Ag in place of one Rh atom 1.2 Å below the Rh(110) surface by BEEF-vdW on rescaled rev-vdW-DF2 geometries (remark: the same calculation in rev-vdW-DF2 missed its lab check on pure metals) → substitutional energy of Ag at the Rh site (μ_Ag and μ_Rh from the pure solids) 0.81 eV, segregation energy ΔE_seg referenced to a like site 5.2 Å beneath the surface (negative values favour this site) -0.28 eV
SiBrCl adsorbed on the Si-terminated TiSi(210) surface (b < c < a) by r2SCAN+rVV10//rev-vdW-DF2 (remark: the same calculation in rev-vdW-DF2 missed its lab check) → ΔEf [HCl(g)/SiH4(g)/HBr(g)/H2(g) reference] -2.66 eV
uncovered (110) face of molybdenum, C atom (bonded to H and 2 C, and to Mo of the surface; C-C 1.43 to 1.45 Å, C-surface Mo 2.20 Å; one of 2 alike) of intact adsorbed pyridine, coverage 0.89 per nm² by RPBE ΔSCF on r2SCAN+rVV10 geometries (remark: its lab check passed, but had no case like this) → C 1s core-level binding energy relative to EF (calibrated against one experimental peak) 284.00 eV
Ga1 In1 O4 Zn1 (P2/m), indium vacancy complexed with a tungsten dopant on an indium site (V_In–W_In), with its cations ordered, in its lowest form at each charge by DD-r2SCAN (remark: not checked against measurements) → V_rel (q = +1, EF = VBM) 2.1 Å³, relaxation volume for q = +1, EF at the CBM 5.8 Å³
Al3 Ir1 (P6_3/mmc) by r2SCAN meta-GGA (remark: not checked against measurements; the lattice has imaginary phonons at 295 K in one or more functionals) → G/A (ballistic) across (0001) 0.338 ×10¹⁵ S/m², G/A (ballistic) across (10-10) 0.235 ×10¹⁵ S/m², G/A (ballistic) across (11-20) 0.237 ×10¹⁵ S/m², G/A (ballistic) across (10-11) 0.257 ×10¹⁵ S/m², ballistic conductance per area, mean over all planes 0.271 ×10¹⁵ S/m²
Zn and Ta co-doped wurtzite GaN (8.33% and 4.17% of cation sites, respectively), stress-free, one quasi-random Ga42Zn4Ta2N48 cell, single domain by DFT (PBEsol) (remark: not checked against measurements) → e33 0.82 C/m², e31 -0.41 C/m², e15 -0.27 C/m², clamped-film piezoelectric coefficient e31,f -0.64 C/m²
AlH2(iPr-amd) adsorbed on Al-terminated θ-CuAl2(001), iPr-amd: N,N'-diisopropylacetamidinate by r2SCAN+rVV10//rev-vdW-DF2 (remark: the same calculation in rev-vdW-DF2 missed its lab check on binding energies) → G_ads (harmonic), 10 Pa, 200 °C -0.51 eV, G_ads (harmonic), 10 Pa, 300 °C -0.15 eV, G_ads (harmonic), 10 Pa, 400 °C 0.20 eV
a 6-atom In cluster on Si(100)-(2×1), with one H on each dimer atom, lowest form found, unreacted with the surface by HSE06+D3(BJ)//r2SCAN+rVV10 (remark: the same calculation in r2SCAN+rVV10 missed its lab check; a larger cell may hold a lower, longer shape; rests on an intact structure that is metastable against reacting with the surface; the program warned about an electronic state) → Eb/n relative to isolated adatoms (positive = attractive) 0.49 eV
α-cristobalite SiO2(101) with single silanols (one OH per surface Si) at 4.9 per nm², reaction O-SiH3* + H2O + H2O → O-SiH2(OH)* + H2 + H2O (co-reactant's ligand exchange; following O-H* + SiH3(NiPr2) → O-SiH3* + HNiPr2; the grafted Si is bonded to one O of the surface), 1.63 nm² cell by r2SCAN+rVV10 (remark: this method missed its lab check on barriers; a higher saddle may lie on the way) → barrier height referenced to the adsorbed state 1.27 eV, transition state energy with respect to the isolated reactants -0.17 eV, Ea,rev (from adsorbed products) 1.65 eV
reaction PhEt* + O* → cyclo[C(CHCH3)CHCHCHCHCH]* + OH* on Ru(0001), PhEt: ethylbenzene by harmonic transition-state theory on rev-vdW-DF2 (remark: this method missed its lab check on barriers; a lower path, on which other bonds change too, may exist) → lg(kf/s⁻¹) at 200 °C, site-normalised, unit coverages -1.4, lg(kf/s⁻¹) at 300 °C, site-normalised, unit coverages 1.1, lg(kf/s⁻¹) at 400 °C, site-normalised, unit coverages 2.8, log10(k_rev/s⁻¹) at 300 °C, per site at unit coverages 2.3
Co_n cluster (n = 3) on a 4H-SiC(0001) slab with all top Si atoms singly H-terminated, lowest form found, including any reaction with the surface by rev-vdW-DF2 (remark: the same calculation in r2SCAN+rVV10 missed its lab check; it reacts with the surface, and a lower structure may well be missing) → Eb/n relative to isolated adatoms (positive = attractive) 0.66 eV, formation energy per atom relative to the bulk metal 1.86 eV, binding energy per atom relative to free atoms (positive = bound) 3.31 eV
SiH2I2 adsorbed on bare anatase TiO2(101), coverage 0.86 per nm², intact by r2SCAN+rVV10 (remark: at best metastable, as a reacted form is lower in r2SCAN+rVV10) → shortest adsorbate–surface I–Ti distance 3.27 Å, largest change in I–Si bond distance upon adsorption 0.014 Å, largest change in Si–H bond distance upon adsorption -0.003 Å
pair of neutral Cl and Bi atoms in vacuum, lowest electronic state found, classical scattering by the repulsive part of the potential, by centre-of-mass energy by scalar-relativistic Hartree-Fock (remark: not checked against measurements) → transport cross-section σtr at E = 100 eV 4.93 Å², transport cross-section σtr at E = 300 eV 2.96 Å², transport cross-section σtr at E = 1000 eV 1.56 Å², transport cross-section σtr at E = 3000 eV 0.789 Å²
B-Ta2O5, potassium dopant on a tantalum site (K_Ta) by DD-RSH-CAM (remark: this charge state isn't settled) → shortest K–O bond length, q = +4 2.50 Å, magnitude of the K displacement from its lattice site for defect charge +4 1.00 Å, shortest K–O bond length, q = +1 2.46 Å, magnitude of the K displacement from its lattice site for defect charge +1 1.21 Å, shortest K–O bond length, q = -1 2.42 Å, magnitude of the K displacement from its lattice site for defect charge -1 0.88 Å
O-covered TiN(111) (1 ML O in the sites the next N layer would occupy), 1/3 of the O carrying H, reaction O-H* + MoCp2H2 → O-MoH2(C5H5)* + CpH (MoCp2H2 = bis(cyclopentadienyl)dihydridomolybdenum), 0.93 nm² cell by rev-vdW-DF2//r2SCAN+rVV10 (remark: not checked against measurements; the gaseous product is hardly bound there) → reaction energy to the adsorbed products, relative to the separated reactants 0.86 eV
HNEtMe adsorbed on fluorinated monoclinic HfO2(-111), with 18.3 F per nm², coverage 0.76 per nm², intact by HSE06-D3//r2SCAN+rVV10 (remark: not checked against measurements; the surface is metastable, as it has a lower form; a bond of the surface opens) → ΔE_ads (negative means binding) -1.50 eV